Formula & Space group & System & Theory & Remark & Result \\
\hline
4H-silicon carbide & - & complex formed by a Si-site vacancy and Ga at the Si position (VSi–GaSi) & HSE06 & Ga_Si–v_Si(-1) can rearrange into a lower defect; Ga_Si–v_Si can rearrange into a lower defect; another spin is within 0.1 eV & μ_spin(q = -1) 2 μ_B \\
wolframite-type magnesium molybdate & - & interstitial Mg (Mg_i) & r²SCAN with HSE06 band edges & further charges may be stable & E(+2/+1) - E_VBM 2.78 eV; E_CBM - E(+2/+1) 1.16 eV \\
bixbyite scandium(III) oxide & - & diffusion of interstitial Mg, q=+2 & r2SCAN & 1 of the search's elastic bands or relaxations gave no result, which could hide a lower path & three-dimensional migration energy 1.61 eV \\
NaNbS2 & P63/mmc, No. 194 & (10-14) slab, S termination above S and Na2Nb2 & r2SCAN & - & workfunction 3.6 eV \\
BaCa2Si3O9 & P-1, No. 2 & O-site vacancy (VO), 2i position, fractional coordinates 0.23, 0.6, 0.88 & r²SCAN with HSE06 band edges & further charges may be stable & number of unpaired electrons per defect of charge +2 0.00; number of unpaired electrons per defect of charge 0 0.00; number of unpaired electrons per defect of charge -1 1 \\
m = 4 monophosphate tungsten bronze W2O4(PO4) & - & neutral O-site vacancy (VO), under O-rich growth conditions, 4a site at x = 0.04, y = 0.73, z = 0.0 & r²SCAN+U & - & formation energy of the unrelaxed defect 5.78 eV; change in net magnetic moment 2 μ_B \\
La5Ni6In11 & Cmmm, No. 65 & (110) slab, In termination above La and Ni & r2SCAN & - & workfunction 3.4 eV \\
ordered Hf0.5Ti0.5O2 & P-1, No. 2 & interstitial Hf (Hf_i) & DD-RSH-CAM & - & E(+4/+3) - E_VBM 3.46 eV; E_CBM - E(+4/+3) 2.59 eV; E(+3/+2) - E_VBM 5.34 eV; E_CBM - E(+3/+2) 0.72 eV \\